DFT-HSE06 predicts that yttrium(III) telluride (C2/m) has a calculated band gap E_g of 1.26 eV.